According to rev-vdW-DF2, a 6-atom rhodium cluster on the α-cristobalite SiO2(101) surface functionalized with 4.9 NH2 groups per nm² (no reaction with the surface) (remark: the same calculation in r2SCAN+rVV10 missed its lab check; may include a change of the surface itself; the surface is metastable, as it has a lower form; the flat form isn't level) has a ΔE(upright or heaped − flat-lying) of -1.08 eV.